Computed values

| Formula | System | Theory | Remark | Result |
|---|---|---|---|---|
| non-crystalline SiO2 bearing 4.1 surface OH groups per nm² | reaction (O)2Si(SiCl3)Cl* + H2O → (O)2Si(SiCl3)(OH)* + HCl (co-reactant's ligand exchange; following O-H* + Si2Cl6 → O-Si(SiCl3)Cl2* + HCl and then O-H* + O-Si(SiCl3)Cl2* → (O)2Si(SiCl3)Cl* + HCl; the grafted Si is bonded to two O of the surface; SiCl3 = trichlorosilyl), in-plane supercell area of 1.45 nm² | HSE06-D3(BJ)//r2SCAN+rVV10 | not checked against measurements; one patch of a glass that a learned potential made | E_ads before reaction (negative = bound) -0.52 eV; ΔE from infinitely separated reactants to infinitely separated products 0.00 eV; energy of reaction with all products still adsorbed, relative to the isolated reactants -0.44 eV; energy of desorption of the volatile reaction product 0.44 eV |
| hydrogen-terminated Ge(110) surface | reaction Ga(CH3)3(g) + H* → Ga(CH3)2* + CH4(g) (exchange with a surface group; the two bonds swap partners) at a surface Ge atom, A = 1.36 nm² per surface cell | HSE06-D3(BJ)//r2SCAN+rVV10 | not checked against measurements | reactant adsorption energy (negative if bound) -0.54 eV; reaction energy after desorption of the gaseous product, relative to the separated reactants -1.20 eV; E(adsorbed products) − E(separated reactants), before desorption -1.36 eV; desorption energy of the volatile product 0.16 eV |